HSE06 predicts that a vacant Ge site near the interface between a SiO2 layer and the underlying Si0.5Ge0.5(001) held at the in-plane lattice constant of Si (4.9 Å into Si0.5Ge0.5 from interface no. 2, site having 2 Ge and 2 Si atoms as bonding partners) (remark: one site in one model; not converged with the cell's size; this method missed its lab check) has a Hubbard U of the defect level, U_eff, with q = 0 as the middle charge state of 0.41 eV. r2SCAN gives H interstitial in the interfacial region of amorphous Al2O3 on the (-201) surface of β-Ga2O3 (0.2 Å into the β-Ga2O3 from interface 1, bonded to 1 O at charge +1, bonded to 3 Al at charge -1) (remark: one site in one model; includes a wider rearrangement of the stack; not converged with the cell's size; the same calculation in HSE06 missed its lab check) a Hubbard U of the defect level, U_eff, with q = 0 as the middle charge state of -2.77 eV. HISS gives As_Ga near the Al2O3/As-terminated GaAs(001) interface (8.1 Å deep in GaAs at the lower interface 2, As-terminated GaAs(001)/Al2O3, 4 As neighbours) (remark: one site in one model; the same calculation in HSE06 missed its lab check) a Hubbard U of the defect level, U_eff, with q = +1 as the middle charge state of 0.38 eV. r2SCAN predicts that oxygen vacancy near the HfO2/GaN(0001) interface (interface 2 between GaN (N face, (000-1)) and amorphous HfO2, 3.5 Å into the HfO2, 4 Hf nearest neighbours) (remark: one site in one model; includes a wider rearrangement of the stack; a nearby site is lower; a lower state of another sort isn't counted; not converged with the cell's size; a lower structure may be missing; the same calculation in HSE06 missed its lab check) has a Hubbard U of the defect level, U_eff, with q = +1 as the middle charge state of -1.32 eV. r2SCAN predicts that the N_O defect in a-Ga-Zn-O (Ga/Zn = 5/1) (site-averaged) (remark: a learned potential made the glass; not checked against measurements, and a related check on crystals missed; a single hole may be bound too weakly) has an effective correlation energy U of 0.29 eV. r2SCAN gives near-interfacial O_i defect in an a-La2O3/a-SiO2 stack (d = 3.2 Å from interface 1 into a-La2O3, first shell: 4 La / 1 O (charge +2), 4 La (charge -2)) (remark: one site in one model; includes a wider rearrangement of the stack; the defect moves or rebonds away from this site; not converged with the cell's size; its depth differs with its charge; the same calculation in HSE06 missed its lab check) a Hubbard U of the defect level, U_eff, with q = 0 as the middle charge state of 0.68 eV and a Hubbard U of the defect level, U_eff, with q = -1 as the middle charge state of -0.79 eV. HISS gives near-interface H interstitial in the o-Hf0.5Zr0.5O2(100)/a-SiO2 stack (on the a-SiO2 side, 6.4 Å from interface 1, bonds: 1 O at charge +1, 1 Si at charge -1) (remark: one site in one model; the H stays a proton, with its electrons on the stack's own atoms; its depth differs with its charge; the same calculation in HSE06 missed its lab check) a Hubbard U of the defect level, U_eff, with q = 0 as the middle charge state of -0.95 eV. HISS predicts that interstitial H near the interface of Si3N4 with GaN of either polarity (in a-Si3N4, 1.0 Å from interface 1 with the Ga face (0001) of GaN, relaxed with 1 N bond(s) at charge +1 and 1 Si bond(s) at charge -1) (remark: one site in one model; the defect moves or rebonds away from this site; the same calculation in HSE06 missed its lab check) has a Hubbard U of the defect level, U_eff, with q = 0 as the middle charge state of -3.27 eV. r2SCAN gives interstitial hydrogen near the interface between SiO2 and Ge(001) (site in a-SiO2 at 1.0 Å from interface no. 2, coordinated by 1 O in the +1 state and by 1 O in the -1 state) (remark: one site in one model; includes a wider rearrangement of the stack; the H stays a proton, with its electrons on the stack's own atoms; the same calculation in HSE06 missed its lab check) a Hubbard U of the defect level, U_eff, with q = 0 as the middle charge state of 0.18 eV. TASK predicts that an N vacancy near the interface of a SiO2 layer on the polar faces of GaN (3.2 Å deep in GaN from interface 2, the N-polar (000-1) face of GaN in contact with SiO2, 4-fold Ga coordinated) (remark: one site in one model; the same calculation in HSE06 missed its lab check) has a Hubbard U of the defect level, U_eff, with q = 0 as the middle charge state of -0.12 eV. TASK gives Ge-on-Ga substitutional defect near the amorphous Al2O3/amorphous InGa3Zn2O8 heterointerface (layer: amorphous InGa3Zn2O8, distance from interface 1: 0.6 Å, bonded atoms: 4 O) (remark: one site in one model; the same calculation in HSE06 missed its lab check) a Hubbard U of the defect level, U_eff, with q = 0 as the middle charge state of -1.27 eV. DD-PBE0 gives interstitial O in amorphous In-Ga-Zn oxide (In:Ga:Zn = 1:4:1) (at a site where it rests at charge 0 as a peroxide ion, with O bonded to Ga at 1.92 Å, Ga at 1.95 Å, and O bonded to Ga at 2.03 Å, Zn at 2.06 Å) (remark: a learned potential made the glass; not checked against measurements, and a related check on crystals missed; a single hole may be bound too weakly; one site in one model; includes a lasting rearrangement of the glass) an effective correlation energy U of -0.81 eV. HSE06 gives N on O's site in amorphous In-Ga-Zn oxide (In:Ga:Zn = 3:1:2) (at an O site originally bonded to Zn at 1.93 Å, In at 2.17 Å, Zn at 2.22 Å, In at 2.26 Å) (remark: a learned potential made the glass; not checked against measurements, and a related check on crystals missed; a single hole may be bound too weakly; one site in one model; includes a lasting rearrangement of the glass) an effective correlation energy U of 0.02 eV. HSE06 predicts that an Al vacancy near the interface of a Si3N4 layer on the polar faces of Al0.25Ga0.75N (d = 5.8 Å from interface 1 on the Al0.25Ga0.75N side, metal-polar Al0.25Ga0.75N (0001) contacting Si3N4, 4×N coordination) (remark: one site in one model; this method missed its lab check) has a Hubbard U of the defect level, U_eff, with q = -1 as the middle charge state of 0.38 eV and a Hubbard U of the defect level, U_eff, with q = -2 as the middle charge state of 0.46 eV. HSE06+D3(BJ) predicts that an O monovacancy near the interface of SnO(001) capped with amorphous Al2O3 (layer: amorphous Al2O3, distance from interface 2: 6.1 Å, bonded atoms: 3 Al) (remark: one site in one model; not converged with the cell's size; a lower structure may be missing; this method missed its lab check) has a Hubbard U of the defect level, U_eff, with q = +1 as the middle charge state of -1.19 eV. TASK gives an In vacancy near the pseudomorphic In0.5Ga0.5As/InP(001) interface (interface 1, 5.1 Å into In0.5Ga0.5As, 4×As coordination) (remark: one site in one model; the defect moves or rebonds away from this site; not converged with the cell's size; the same calculation in HSE06 missed its lab check) a Hubbard U of the defect level, U_eff, with q = +2 as the middle charge state of -0.52 eV, a Hubbard U of the defect level, U_eff, with q = +1 as the middle charge state of 1.14 eV and a Hubbard U of the defect level, U_eff, with q = 0 as the middle charge state of -0.88 eV. TASK gives Ga vacancy near the interface of coherently strained Al0.5Ga0.5N on GaN(0001) (6.2 Å deep in GaN from interface 1, the Ga-polar (0001) face of GaN in contact with Al0.5Ga0.5N, 4-fold N coordinated) (remark: one site in one model; the same calculation in HSE06 missed its lab check) a Hubbard U of the defect level, U_eff, with q = -1 as the middle charge state of 0.44 eV and a Hubbard U of the defect level, U_eff, with q = -2 as the middle charge state of 0.43 eV. TASK gives a missing Si atom close to the Si4O5N2/Si(001) heterointerface (Si side of interface 1, 3.4 Å in, site bound to 4 Si) (remark: one site in one model; a nearby site is lower; a lower state of another sort isn't counted; a broken-symmetry spin state; the same calculation in HSE06 missed its lab check) a Hubbard U of the defect level, U_eff, with q = +1 as the middle charge state of 0.23 eV and a Hubbard U of the defect level, U_eff, with q = 0 as the middle charge state of 0.73 eV. TASK predicts that an extra oxygen atom in an interstitial position near the SiO2/SiC(1-100) boundary (4H polytype) (a-SiO2, 0.1 Å from interface 2, bonding 1 C + 2 Si (charge +2) / 2 Si (charge -2)) (remark: one site in one model; the same calculation in HSE06 missed its lab check) has a Hubbard U of the defect level, U_eff, with q = +1 as the middle charge state of 0.86 eV. TASK gives the C interstitial near the SiO2/Si(001) interface (model 2) (1.3 Å into Si, measured from interface 1, 3 Si bonds (q = +1), 3 Si bonds (q = -2)) (remark: one site in one model; includes a wider rearrangement of the stack; the defect moves or rebonds away from this site; the same calculation in HSE06 missed its lab check) a Hubbard U of the defect level, U_eff, with q = 0 as the middle charge state of 1.57 eV. r2SCAN gives W-on-Ga substitutional defect near the amorphous Al2O3/amorphous InGaZnO4 heterointerface (layer: amorphous InGaZnO4, distance from interface 2: 0.6 Å, bonded atoms: 5 O) (remark: one site in one model; not converged with the cell's size; an unsure charge correction) a Hubbard U of the defect level, U_eff, with q = +2 as the middle charge state of 0.15 eV. r2SCAN predicts that an As vacancy near the pseudomorphic In0.5Ga0.5P/GaAs(001) interface (interface 1, 2.1 Å into GaAs, 4×Ga coordination) (remark: one site in one model; the defect moves or rebonds away from this site; includes a wider rearrangement of the stack; not converged with the cell's size; the same calculation in HSE06 missed its lab check) has a Hubbard U of the defect level, U_eff, with q = -2 as the middle charge state of -0.30 eV. HSE06 gives a missing O atom near the interface of noncrystalline SiO2 with the β-Ga2O3(010) surface (layer: amorphous SiO2, distance from interface 1: 3.1 Å, bonded atoms: 2 Si) (remark: one site in one model; a nearby site is lower; a lower state of another sort isn't counted; this method missed its lab check) a Hubbard U of the defect level, U_eff, with q = +1 as the middle charge state of -1.97 eV. r2SCAN predicts that the N_O defect in a-Ga-Zn-O (Ga/Zn = 1/2) (original O-site coordination: 1 Ga + 3 Zn at 1.85, 2.01, 2.01 and 2.10 Å, respectively) (remark: a learned potential made the glass; not checked against measurements, and a related check on crystals missed; a single hole may be bound too weakly; one site in one model; may include the glass's own relaxation) has an effective correlation energy U of 0.24 eV.